| formula | space group | system | functional | result |
|---|---|---|---|---|
| GdIrGe | Pnma | (101) surface | RPBE | energy of hydrogen adsorption with the revised Perdew–Burke–Ernzerhof (RPBE) functional -0.62 eV; E_ads of CO (RPBE) -2.005 eV; DFT-RPBE adsorption energy of atomic hydrogen minus that of CO 1.38 eV |
| Pd9SbTi2 | P4/mmm | - | r²SCAN | modulus of elasticity in shear 73 GPa; Young modulus 193 GPa |
| (012)-oriented Ag3Sb surface | Pmmn | - | r²SCAN | E_vac − E_F 4.24 eV |
| Ti5Si2C3 | R-3m | dilute H solute | r²SCAN | ΔH_sol(H on C site) 0.85 eV; enthalpy of solution of H substituting for C at the solubility limit 1.57 eV; misfit volume of substitutional hydrogen on the carbon sublattice -0.8 Å^3 |